[HSE] (11-20) hexagonal VCsCl3 surface, 7.2 Å thick layer (remark: not the ground state): electron affinity (EA) = 1.69 eV